Simulation summary

transition-state theory on RPBE predicts that a lone Ru adatom on stepped Ni(111) at the B step (triangular microfacet) (remark: the same calculation in r2SCAN+rVV10 missed its lab check on barriers; the adatom is metastable, as it's lower once it enters or rearranges the surface) has a k_terrace per path for hopping (T = 25 °C) of 8.5e+10 s⁻¹.
rev-vdW-DF2//r²SCAN+rVV10 gives the reaction H(g) → H(surface) on initially bare NiSi(010) surface (Pnma, shortest axis b) at an adsorbed H coverage of 28.3 nm⁻² (A = 1.13 nm² per surface cell) (remark: not checked against measurements; a rebuilt layer, which a real surface needn't reach; the starting surface has a lower form) a mean ΔE_rxn from zero up to this coverage of -2.51 eV.
optB88-vdW//rev-vdW-DF2 predicts that Ru(tmm)(CO)3 adsorbed on Ru(0001) precovered with 10.1 O per nm² (1.59 nm² cell, tmm: trimethylenemethane) (remark: the same calculation in rev-vdW-DF2 missed its lab check on clean surfaces) has an E_ads (negative if bound) of -1.44 eV.
LAK ΔSCF on r²SCAN geometries predicts that a Zn atom (neighbours O at 1.89 and 1.99 Å; H at 1.57 Å; nearest metal Zn at 2.94 Å; 1.57 Å from the defect) at an O vacancy holding one H (charge +1; as H on metal; the missing O was bonded to 1 Ga and 2 Zn; nearest metals Zn at 1.8 Å, Zn at 2.6 Å, Ga at 3.5 Å, Zn at 3.6 Å and Zn at 3.6 Å) in amorphous InGaZnO4 (remark: not checked against measurements; a learned potential made the glass; includes a lasting rearrangement of the glass; without the cell's charged background, about 0.2 eV higher per unit of positive charge) has a ΔBE(Zn 2p) relative to the Zn mean in the defect-free film of 1.07 eV.
r²SCAN predicts that rhombohedral LiTaO3 (lithium tantalum oxide) in R3c, No. 161 (LiNbO3-type, uniaxial strain perpendicular to (11-20), lateral lattice parameters fixed) has a lowest normal-mode frequency of a small supercell at tensile strain ε = 7.5% (centre-of-mass translations omitted, negative for an unstable mode) of 2.70 THz.
r²SCAN on r²SCAN+rVV10 geometries gives AlN (wurtzite, V_Al + O_N pair at the 180° DW, wall plane (21-30)) (IDB* wall with one kink per 2.5 unit cells, moving by kink propagation, q = -2, defect sites (0.333, 0.667, 0) and (-0.333, 0.333, 0) in the non-polar parent cell, wall area per defect 82 Å²) (remark: not checked against measurements) a pristine-wall migration barrier for the same area of wall of 1.027 eV.
r²SCAN + T-matrix and Boltzmann transport gives the Fe_In defect in bixbyite In2O3 in Ia-3, No. 206 (S6-symmetric In site, charge +2, 3 unpaired electrons, no free-carrier scattering, 1e20 defects/cm³) (remark: this method missed its lab check on dopants that give free carriers; the defect's scattering is probably a little low; leaves out scattering by the defect's spin or reorientation; the change in the bonds probably reaches beyond the atoms calculated) a κ_lat(200 K) of 19.5 W/mK, a κ_lat(400 K) of 8.92 W/mK and a κ_lat(600 K) of 6.03 W/mK.
B3LYP-D4/C-PCM with no outer waters gives the [Sr(C2H3O2)(H2O)8]⁺ cation in water (capped square antiprismatic, singlet, ligand bound by 1 carboxyl O; ligand, in any protonation state: acetate) a Sr–O_carboxyl bond distance of 2.620 Å, a shortest Sr–OH2 bond length of 2.626 Å and a longest Sr–water bond distance of 2.786 Å.
rev-vdW-DF2//r²SCAN+rVV10 predicts that MoO2Br2 adsorbed on Cu2O(100) with 5.6 bridging OH per nm² (a model of copper's native oxide) (1.43 nm² cell) (remark: not checked against measurements; an electron probably moves on adsorption; its electronic state is in doubt) has a molecular ΔE_ads (negative for binding) of -0.90 eV.
r²SCAN+rVV10 predicts that boron-doped TiO2 anatase with interstitial hydrogen (1 B in place of Ti and 1 H_int in 8 formula units) (lowest-energy configuration found, zero stress, space group P1) (remark: not checked against measurements) has an effective CN of B atoms of 3, a maximum displacement of boron atoms from their ideal sites of 1.12 Å, a maximum displacement of oxygen atoms from their ideal sites of 0.42 Å, an average length of the bonds to hydrogen of 0.988 Å, a d_min of H bonds of 0.988 Å and an effective CN of H atoms of 1.
ωB97X-D3(BJ) gives gaseous InMe3(NH3)⁺ (doublet, cation of: amminetrimethylindium) a shortest In–C bond length (central atom to ligand) of 2.106 Å, a max. central atom-ligand distance d(In-C) of 2.612 Å, an In–N separation of 2.356 Å, a θ_min(C–In–C) of 96 degrees, a largest C–In–C bond angle of 155 degrees and a minimum C-In-N angle of 94 degrees.
r²SCAN + Boltzmann transport with a constant mean free path predicts that B2 RuAl in Pm-3m (r2SCAN structure) (remark: this method missed its lab check) has an ordinary low-field Hall coefficient RH at 295 K (negative for electrons) of 1.40 ×10⁻¹⁰ m³/C.
RPBE//r²SCAN+rVV10 gives the etch step (*Ge)(*Si)SiCl2 + Cl2(g) → (*Si)SiCl3 + *GeCl (Cl2 breaking the Si-Ge back bond; once the site has reacted with 1 Cl2; Ge in place of one of the site's Si neighbours) on dimer-reconstructed Si(100)-(2×1) surface with each dimer atom capped by one Cl (A = 1.18 nm² per surface cell) (remark: not checked against measurements; includes the strain of a crowded layer) a reactant adsorption energy before reaction (negative means binding) of 0.33 eV and a ΔE_rxn (separated reactants → product) of -1.11 eV.
r²SCAN+rVV10 predicts that RuCpEt(CO)2 adsorbed on dried amorphous SiO2, with strained, exposed Si and 1.4 free OH per nm² (adsorbed without dissociation, 0.69/nm²) (remark: one small patch, and a learned potential made the glass; the surface is metastable, as it has a lower form) has a closest H···O hydrogen-bonding contact, surface O-H as donor of 2.03 Å, a largest change in Ru-C bond length on adsorption of 0.021 Å and a largest change in carbon-carbon bond length on adsorption of 0.011 Å.
rev-vdW-DF2 gives O diffusion along the coincidence interface of Rh(111) with two sheets of graphene (matched at 13:16 surface cells, rotated by 13.9°, graphene strained by -1.6% and -1.6%) (remark: the same calculation in r2SCAN missed its lab check; an idealized interface) an Ea along [-101], with any defect formation energy included of 0.73 eV, an Ea along [1-21], with any defect formation energy included of 0.73 eV, an activation energy in the easiest direction minus the bulk value of -0.69 eV and an activation enthalpy of s·δ·Dgb relative to volume diffusion, lowest-energy direction of -3.67 eV.
PBE0-D3(BJ)//ωB97X-D3(BJ) gives the gas-phase dissociative ionization e⁻ + LuF → Lu + F⁺ + 2 e⁻ (remark: not checked against measurements; includes a large, rough spin-orbit shift; an atom's spin-orbit lowering may be too small) a thermochemical threshold Eth(0 K) of 24.59 eV.
r²SCAN on HSE06 geometries predicts that the P_O defect in monoclinic HfO2 in P21/c, No. 14 (charge +2, spin 1/2, on the O site with 3 Hf at a mean 2.08 Å, about C1 symmetry, nucleus: Hf with 6 O at 2.03 to 2.27 Å and 1 P at 2.82 Å, 2.82 Å from the atom with the most spin) (remark: this charge is never the stable one; the isotropic part lacks core polarization) has a ¹⁷⁷Hf isotropic hyperfine parameter a_iso of 52.6 MHz and a ¹⁷⁷Hf anisotropic hyperfine parameter b (A∥ = a + 2b) of 8.20 MHz.
r²SCAN + a Boltzmann size-effect model predicts that damiaoite (PtIn2) (monocrystalline with (110) top facet, current flow along [1-10], zero surface specularity) (remark: not checked against measurements; its bulk resistivity comes from a calculation that missed its lab check) has a square-wire resistivity at 295 K and 5 nm linewidth of 26.0 μΩ-cm, a square-wire resistivity at 295 K and 10 nm linewidth of 15.6 μΩ-cm and a square-wire resistivity at 295 K and 20 nm linewidth of 10.4 μΩ-cm.
B2GP-PLYP-D3(BJ)//ωB97X-D3(BJ) predicts that the gas-phase dissociative electron attachment e⁻ + PdCpF → PdF + Cp⁻ (remark: not checked against measurements; a ground state's spin is unsure) has a thermochemical threshold Eth(0 K) of 0.56 eV.
B2GP-PLYP-D3(BJ)//ωB97X-D3(BJ) gives the gas-phase dissociation RhMe(CO)3 → RhMe(CO)2 + CO (remark: not checked against measurements) a BDE(0 K) of 1.57 eV.
LAK predicts that orthorhombic TaPd2 intermetallic in Immm, No. 71 (remark: not checked against measurements) has a ballistic-limit conductance per cross-sectional area, current crossing the (111) plane of 0.873 ×10¹⁵ S/m² and a direction-averaged specific Sharvin conductance of 0.777 ×10¹⁵ S/m².
r²SCAN+rVV10//ωB97M-V gives the gas-phase reaction BHBr2 → BBr + HBr (remark: the same calculation in ωB97M-V missed its lab check on main-group barriers; the saddle lies below the separated products) an activation enthalpy of an individual reaction step at 298 K of 314.8 kJ/mol.
transition-state theory on r²SCAN+rVV10 predicts that the reaction Si-H* + RuO4 → Si-(RuO4·H)* on β-Si3N4(0001) with 6.0 Si-H/nm² and 6.0 NH/nm² (10 Pa gas pressure, 1.50 nm² cell) (remark: this method missed its lab check on sticking probabilities) has a log10(k_rev/s⁻¹) at 250 °C of -16.4 and a log10 of the reaction probability at 250 °C of -1.7.
GGA-PBEsol gives the Σ3 (111) symmetric tilt grain boundary about the [1-10] axis in CsCl-type NiAl, with an interstitial H (GB solute coverage = 1.76 atoms nm⁻²) (remark: not checked against measurements) a lowest segregation energy relative to the same kind of site in bulk NiAl (negative if bound) of -0.61 eV.